Simulation summary

[WC] Sr-Ca compound Sr3Ca [#221]: density of states within about 0.4 eV of the Fermi energy = 1.278 states/eV per atom
[r²SCAN] TaNbCS2, nanosheet: density of states within about 0.4 eV of the Fermi energy = 0.269 states/eV per atom, mixing enthalpy ΔH_mix with respect to Nb2CS2 and Ta2CS2 in the same 2D structure = -2.693 meV atom⁻¹
[WC] Ag [Fm-3m], neutral N interstitial, 27-atom cell (remark: doubtful: the k-mesh, or the interpolation on it, may be too coarse): density of states within about 0.4 eV of the Fermi energy = 0.328 states/eV per atom
[GGA-PBEsol] TaNb2CN2 [#156], neutral Vac_Ta, 24-atom cell: density of states within about 0.4 eV of the Fermi energy = 0.326 states/eV per atom
[LAK] Ti8C5 (titanium carbide) [#166], Se_C (site 3 of 3), 1 in 10: density of states within about 0.4 eV of the Fermi energy = 0.444 states/eV per atom
[LDA] Ba3SrCo4O12 [Pm]: density of states within about 0.4 eV of the Fermi energy = 0.478 states/eV per atom, spin polarisation near the Fermi level = -64.27 %, maximum local spin moment = 0.792 μB
[RPBE] Nb2N [P-3m1], Ti substituting for Nb, 1 in 18: density of states within about 0.4 eV of the Fermi energy = 0.452 states/eV per atom
[RPBE] Be4NiSi (beryllium nickel silicide) [#216], Al_Be, 1 in 16 (remark: doubtful): density of states within about 0.4 eV of the Fermi energy = 0.259 states/eV per atom